Simulation summary

rutile-phase TiO$_{2}$ containing 1 Mg and 2 Sb in place of Ti atoms per 8 formula units, T = 0 K, single domain, strain fixed at the zero-stress geometry, most favorable configuration found, SG Imm2, ideal rutile cell axes, a ≤ b; LDA (remark: the same calculation in r2SCAN+rVV10 missed its lab check; functionals disagree over twofold along one direction; the cell is polar, so this may be a frozen ferroelectric's response; undoped rutile TiO2 comes out much too soft); isotropic average of the static dielectric tensor: 78.8; zero-frequency relative permittivity along a: 102; static κ along the b axis: 102; static dielectric constant along c: 31.6
single W atom on free-standing graphene with a V4 pore formed by removing a C atom together with its three nearest neighbours, 6 rim atoms each capped by one H; HSE06+rVV10 on r2SCAN+rVV10 geometries (remark: the same calculation in r2SCAN+rVV10 missed its lab check); transition-state energy relative to the isolated atom, for passage through the sheet: -1.75 eV; energy change from an adatom on the pristine sheet to the transition state for crossing the sheet: -1.20 eV